Simulation summary

clean m-HfO2(001), N atom (in C10H30N5Ta; bonded to 2 C and Ta, and to Hf of the surface; N-C 1.48 Å, N-Ta 2.70 Å, N-surface Hf 2.25 Å) of reacted Ta(NMe2)5 (split into C8H24N4Ta (on Hf and O) and C2H6N (on Hf)), adsorption density 0.95 nm⁻² by HSE06 ΔSCF on r2SCAN+rVV10 geometries (remark: not checked against measurements; the surface is metastable, as it has a lower form; includes a rearrangement of the slab; other products may be lower) → core-level N 1s binding-energy shift (relative to N bonded to 2 C and Ta in gaseous Ta(NMe2)5, a mean over 5 such atoms) 0.03 eV
Al0.25Ga0.75N coherently grown on (0001)-oriented GaN, N atom (bonded to 1 H at 1.00 Å and 3 Ga at 1.96 Å; bonded to the added H; 1.4 Å into the GaN from the interface at the Ga face (0001) of GaN) at interstitial H (charge +1; 2.4 Å into the GaN from the interface at the Ga face (0001) of GaN) in a stack by PBEsol ΔSCF on HSE06 geometries (remark: atoms' shifts narrowly missed their lab check; one small model of the interface; the alloy is an ordered stand-in) → core-level N 1s binding-energy shift (relative to the mean line inside the GaN without the defect) 1.14 eV, initial-state part of the N 1s shift (relative to the mean line inside the GaN without the defect) 0.75 eV, final-state (screening) part of the N 1s shift (relative to the mean line inside the GaN without the defect) 0.39 eV
Si3N4 on polar-face GaN, N atom (bonded to 4 Si at 1.78 to 1.96 Å; 2.1 Å from the defect's centre; 4.1 Å into the amorphous Si3N4 from the interface at the N face (000-1) of GaN) at an N vacancy (charge +3; 4.0 Å into the amorphous Si3N4 from the interface at the N face (000-1) of GaN) in a stack by HSE06 ΔSCF (remark: atoms' shifts narrowly missed their lab check; one small model of the interface; includes this model's interface dipole) → core-level N 1s binding-energy shift (relative to the mean line inside the GaN without the defect) 2.57 eV
OH-terminated m-ZrO2(-111) (4.5 bridging OH nm⁻²), N atom (bonded to H and 2 C, and to Zr of the surface) of intact adsorbed HNMe2, adsorption density 0.75 nm⁻² by PBEsol ΔSCF on r2SCAN+rVV10 geometries (remark: not checked against measurements) → core-level N 1s binding-energy shift (relative to N bonded to H and 2 C in gaseous HNMe2) -0.30 eV
Ru(0001), with a quarter layer of O in hcp hollows (2×2), N atom (bonded to 2 C and Hf; one of 2 alike) of intact adsorbed Hf(NEtMe)4, coverage 0.57 per nm² by RPBE ΔSCF on r2SCAN+rVV10 geometries (remark: not checked against measurements) → core-level N 1s binding-energy shift (relative to N bonded to 2 C and Hf in gaseous Hf(NEtMe)4, after adding the adsorbate-free surface's work function) 0.21 eV
amorphous SiO2 with 4.1 F per nm², N atom (bonded to 2 C and Hf, and to Si of the surface) of intact adsorbed HfCp(NMe2)3, coverage 0.69 per nm² by r2SCAN ΔSCF on r2SCAN+rVV10 geometries (remark: not checked against measurements; one small patch, and a learned potential made the glass; the surface is metastable, as it has a lower form) → core-level N 1s binding-energy shift (relative to N bonded to 2 C and Hf in gaseous HfCp(NMe2)3, a mean over 3 such atoms) 2.09 eV, initial-state part of the N 1s shift (relative to N bonded to 2 C and Hf in gaseous HfCp(NMe2)3, a mean over 3 such atoms) 2.55 eV, final-state (screening) part of the N 1s shift (relative to N bonded to 2 C and Hf in gaseous HfCp(NMe2)3, a mean over 3 such atoms) -0.46 eV
w-AlN, complex formed by aluminum-site silicon and aluminum-site scandium (Si_{Al}–Sc_{Al}), charge -1, atom: N with 1 Si at 1.78 Å, 2 Al at 1.84 to 1.85 Å and 1 Sc at 2.14 Å, 1.8 Å from the defect by PBEsol ΔSCF on r2SCAN geometries (remark: such values missed their lab check) → core-level N 1s binding-energy shift (relative to the perfect crystal) -0.85 eV
wurtzite GaN, gallium-site mercury (Hg_{Ga}), charge -1, atom: N with 3 Ga at 1.89 to 1.90 Å and 1 Hg at 2.23 Å, 2.2 Å from the defect by r2SCAN ΔSCF (remark: such values missed their lab check) → core-level N 1s binding-energy shift (relative to the perfect crystal) -1.02 eV, initial-state part of the N 1s shift (relative to the perfect crystal) -0.86 eV, final-state (screening) part of the N 1s shift (relative to the perfect crystal) -0.16 eV
(0001) face of hexagonal-phase La2O3 after hydroxylation, with OH at an areal density of 10.0 nm⁻², N atom (in C6H17N2OZr; bonded to 2 C and Zr; one of 2 alike) of the adsorbed product of the step O-Zr(NEtMe)3* + H2O → O-Zr(NEtMe)2(OH)* + HNEtMe (earlier: Zr(NEtMe)4 binds at O-H and loses NEtMe as HNEtMe), adsorption density 0.83 nm⁻² by r2SCAN ΔSCF on r2SCAN+rVV10 geometries (remark: not checked against measurements; one of several forms of this termination; the surface is metastable, as it has a lower form; the product may have lower forms; a little less sure, as it converged slowly) → core-level N 1s binding-energy shift (relative to N bonded to 2 C and Zr in gaseous Zr(NEtMe)4) -1.55 eV, final-state (screening) part of the N 1s shift (relative to N bonded to 2 C and Zr in gaseous Zr(NEtMe)4) -0.67 eV
pristine TiN(100), N atom (bonded to 2 C and Sn; N-C 1.44 to 1.45 Å, N-Sn 2.03 Å; one of 2 alike) of intact adsorbed Sn(NMe2)4, adsorption density 0.86 nm⁻² by RPBE ΔSCF on r2SCAN+rVV10 geometries (remark: not checked against measurements; at best metastable, as a reacted form is lower; the hole is probably overscreened in this small cell) → core-level N 1s binding-energy shift (relative to N bonded to 2 C and Sn in gaseous Sn(NMe2)4, after adding the adsorbate-free surface's work function) -1.58 eV